| Crystal | Symmetry | System | Method | Remark | Result |
|---|---|---|---|---|---|
| SiF* + * → F* + Si* on Ir(211), with * a surface site | - | - | rev-vdW-DF2 | - | breaking F-Si bond distance at the TS 2.41 angstrom; TS imaginary mode frequency with a frozen slab (absolute value) 146 cm⁻¹; net Bader charge of the adsorbate at the transition state 0.33 e; ZPE correction to the forward barrier -0.04 eV |
| β-Si₃N₄(0001) surface with 6.0 NH₂ groups and 6.0 NH groups per nm² | - | etch step (*N)2(*NH)GeF + HF(g) + H2O(g) → (*N)2GeF2···*NH2 + H2O(g) (HF adding across the Ge-N back bond (to *NH), with H2O as the proton's relay; Ge in place of the reacting Si atom), 1.50 nm² surface cell | r2SCAN+rVV10 | this method missed its lab check on barriers | E_act (adsorbed reactants → TS) 1.01 eV; ΔE‡ measured from the separated reactants -0.24 eV; activation energy of the reverse reaction starting from the adsorbed products 0.64 eV; overall energy barrier (largest increase from any state to a subsequent one, including desorption) 1.07 eV |
| adsorbed N₂ on the silicon-terminated (210) surface of HfSi (indexed with b < c < a) | - | - | detailed balance with unit sticking on RPBE//rev-vdW-DF2 | the same calculation in rev-vdW-DF2 missed its lab check on binding energies | log10 of the rate constant for desorption in s⁻¹ at 200 °C 11.8; log10 of the rate constant for desorption in s⁻¹ at 300 °C 12.2; log10 of the rate constant for desorption in s⁻¹ at 400 °C 12.6 |
| Ruddlesden-Popper Sr5Ti4O13 | - | (001) film at +0.5% biaxial strain, space group Cc, the ideal Ruddlesden-Popper cell's axes a ≤ b | GGA-PBEsol | the same calculation in PBEsol on the r2SCAN+rVV10 structure missed its lab check | optical dielectric constant ε_opt (E ∥ a) 5.78; electronic dielectric constant ε∞ along b 5.78; clamped-ion dielectric constant in the c direction 5.66 |
| Re2Al | I4/mmm | antisite disorder, long-range order parameter -0.01, where 1 is ordered and 0 random | GGA-PBEsol | a cell changed shape, which a film might not allow | smallest nearest-neighbour separation between aluminum atoms 2.55 angstrom; closest Al···Re contact 2.48 angstrom; smallest nearest-neighbour separation between rhenium atoms 2.50 angstrom |
| amorphous Al2O3 with 7.2 OH per nm², carrying the product of MoCl5 → MoCl4* + Cl* (with one of the surface's O pulled off it and onto the Mo in the product's settled form, so that the unit has no bond to the surface) | - | H2 adsorbed, 1.11 nm² cell | transition-state theory on r2SCAN+rVV10 | not checked against measurements; one patch of a glass that a learned potential made; the precursor's own reaction is doubtful; the slab has a lower form | log10 A (s⁻¹), molecular desorption, 250 °C 11.9; log10 of the first-order rate constant for molecular desorption in s⁻¹ at 150 °C 12.3; log10 of the first-order rate constant for molecular desorption in s⁻¹ at 250 °C 12.2; log10 of the first-order rate constant for molecular desorption in s⁻¹ at 350 °C 12.1; log10 of the first-order rate constant for molecular desorption in s⁻¹ at 450 °C 12.1 |
| indium(III) phosphide | - | tantalum-for-indium substitution, net charge +2 e | GGA-PBEsol | from a small supercell, whose images affect the defect strongly | on-site IFC of Ta (isotropic) 17.9 eV/Å² |
| clean W(110) | - | reaction HfCp(NMe2)3 → Hf(C5H5)(NMe2)2* + NMe2* (HfCp(NMe2)3 = (cyclopentadienyl)tris(dimethylamido)hafnium) at a full inhibitor layer of 1-hexyne (bound by BuCCH → C6H9* + ½ H2; 5.4 per nm²), 1.48 nm² supercell, gas pressure 10 Pa | transition-state theory on r2SCAN+rVV10 | not checked against measurements; from a constrained structure, not a true saddle; with estimated vibrations | log10 A (s⁻¹), reaction from the adsorbed state, 250 °C 8.2; log10[k(250 °C)/s⁻¹] for the adsorbed precursor state reacting -86.7 |
| pseudomorphic Al0.25Ga0.75N on GaN(0001) | - | N atom (bonded to 1 Al at 1.86 Å and 3 Ga at 1.96 to 1.99 Å; 2.4 Å from the defect's centre; 4.1 Å into the Al0.25Ga0.75N from the interface at the N face (000-1) of GaN) at interstitial H (charge -1; 5.4 Å into the Al0.25Ga0.75N from the interface at the N face (000-1) of GaN) in a stack | r2SCAN ΔSCF on HSE06 geometries | atoms' shifts narrowly missed their lab check; one small model of the interface; the alloy is an ordered stand-in; includes this model's interface dipole | N 1s XPS chemical shift relative to the average binding energy inside defect-free GaN -0.67 eV |
| dissociative electron capture by gaseous CFClBr to give CFBr⁻ and atomic chlorine | - | - | B2GP-PLYP-D3(BJ)//ωB97X-D3(BJ) | not checked against measurements | minimum energy thermochemically required for the reaction at 0 K 1.26 eV |
| gaseous ZrCl3(OiPr) | - | name: trichloro(isopropoxo)zirconium | ωB97X-D3(BJ) | - | zero-point vibrational energy 2.792 eV |
| an O vacancy in amorphous InGaZnO4 (cooled at 270 K/ps) | - | mean over 3 sites with 2 In + 2 Zn around the O site | HSE06 hybrid DFT | a learned potential made the glass; not checked against measurements | minimum one-hop energy barrier for vacancy migration, charge +2 0.48 eV |
| monoclinic hafnium dioxide | No. 14 | titanium-for-hafnium substitution | DD-RSH-CAM | this method missed its lab check on levels | photoluminescence linewidth at 300 K for recombination of a valence-band hole with the defect in charge state -1 0.73 eV |
| an interstitial O2 molecule in amorphous In-Ga-Zn oxide (In:Ga:Zn = 5:1:3) | - | mean over sites beside voids | r2SCAN meta-GGA | a learned potential made the glass; not checked against measurements, and a related check on crystals missed; the sites that gave a value needn't be typical | effective U parameter (correlation energy) 0.36 eV |
| hydrogenated amorphous silicon carbonitride (SiCN:H) with 21% H (modelled as Si46N32C26H28) | - | one triplet O2 molecule, at one cell's bottleneck, in a ring of 11 Si, 7 C and 4 N atoms, centred 1.83 Å from the nearest atom of the undisturbed glass, closest contact O to H 1.95 Å | transition-state theory on r2SCAN+rVV10 | not checked against measurements; the glass is a bond-switching model; the search can miss sites where the gas takes an electron or reacts; for the intact gas, which may also react with the glass; uncertain by an order of magnitude or more; a real film may be far more permeable | log10 P at 25 °C for that cell (dilute-gas permeability P in mol/(m·s·Pa)) -21.5; log10 P at 200 °C for that cell (dilute-gas permeability P in mol/(m·s·Pa)) -19.0; log10 P at 400 °C for that cell (dilute-gas permeability P in mol/(m·s·Pa)) -17.7 |
| alpha-germanium monotelluride | - | lead-for-germanium substitution, growth conditions chosen to minimise the dopant's formation energy, chemical potentials of -0.89 eV (Pb) and 0 eV (Ge) referenced to the elements | r2SCAN+rVV10 with HSE06 band edges | not checked against measurements | defect formation energy at the valence band maximum (q = 0) 0.34 eV; formation energy ΔEf with the Fermi level at the center of the bandgap 0.34 eV |